Calculated properties

1. Si–H bond cleavage in the silicon cluster model SiH(SiH<sub>3</sub>)<sub>2</sub>-H by OH⁻ in aqueous solution, plus 3 explicit H2O, etchant conc. 1 M, proceeding associatively on a path other than the lowest found: ωB97M-V/SMD//B3LYP-D4 (remark: this method missed its lab check) Gibbs energy barrier at 25 °C (largest rise from the reactants or any minimum reached first) 68.8 kJ/mol
2. hydroxylated m-ZrO<sub>2</sub>(-111) with 4.5 bridging OH/nm², bis(ethylcyclopentadienyl)ruthenium adsorbed on a full inhibitor layer of trimethoxy(propyl)silane (bound by Si(nPr)(OMe)3 + H* → SiC5H13O2* + CH4O; 2.3 per nm²), surface cell area 1.33 nm²: transition-state theory on r2SCAN+rVV10 (remark: not checked against measurements; with estimated vibrations) Arrhenius activation energy of molecular desorption (250 °C) 0.57 eV, log10 of the prefactor of molecular desorption in s⁻¹ (250 °C) 18.2, log10 of the rate constant of molecular desorption in s⁻¹ (150 °C) 11.4, log10 of the rate constant of molecular desorption in s⁻¹ (250 °C) 12.7
3. p(2×2)-O/Ir(111) (0.25 ML, fcc hollow), surface Ir atom (bonded to 9 Ir, and to Si of the adsorbate; 1.2 Å below the adsorbate-free surface's top heavy atom) beside reacted SiH2 (split into SiH (on Ir and O) and H (on Ir)), adsorbate coverage of 0.98 per nm²: PBEsol ΔSCF on r2SCAN+rVV10 geometries (remark: its lab check passed, but had no case like this; other products may be lower) core-level Ir 4f7/2 binding energy (from the Fermi level, calibrated to one measured line) 60.49 eV, core-level Ir 4f7/2 binding-energy shift (relative to the substrate's own line) -0.32 eV
4. CHOH(ads) → COH(ads) + H(ads) on RhAl(110) with mixed Al/Rh termination: r2SCAN+rVV10//rev-vdW-DF2 (remark: the same calculation in rev-vdW-DF2 missed its lab check) activation barrier from the adsorbed reactant 0.62 eV